Calculated properties

- clean W(110), RuO4 adsorbed, 1.13 nm² of surface per supercell: transition-state theory on optB88-vdW//r2SCAN+rVV10 (remark: not checked against measurements; a lower, reacted state exists) Arrhenius E_a for molecular desorption at 250 °C 8.65 eV, log10[k_des,mol (s⁻¹)] at 150 °C -85.2, log10[k_des,mol (s⁻¹)] at 250 °C -65.5, log10[k_des,mol (s⁻¹)] at 350 °C -52.1, log10[k_des,mol (s⁻¹)] at 450 °C -42.5